Calculated properties

A Zn atom (bonded to 4 O; 3.39 Å from the defect) at an O vacancy holding one H (charge -1; as H on metal; the missing O was bonded to 2 In, 1 Ga and 1 Zn; nearest metals Ga at 1.7 Å, Zn at 2.6 Å, In at 2.6 Å, In at 3.0 Å and Zn at 3.4 Å) in low-density a-InGaZnO4 model with ρ = 4.75 g·cm⁻³ was studied in r2SCAN (remark: such values missed their lab check; a learned potential made the glass; it may ionize in a larger cell; metals trap two of the electrons, and in HSE06 such forms are almost never as stable as charge +1; includes a lasting rearrangement of the glass), where its ⁶⁷Zn quadrupole coupling C_Q (eQV_zz/h) equals -30.3 MHz and its quadrupolar asymmetry parameter ηQ equals 0.68.